Simulation summary

According to r²SCAN, intermetallic Mn2Pt5Ga (110) (Cmmm) has a vacuum work function of 4.68 eV.
According to RPBE, the yttrium zirconium nitride YZr2N3 (I4/mmm) has a DFT-RPBE adsorption energy E_ads of C of 2.58 eV.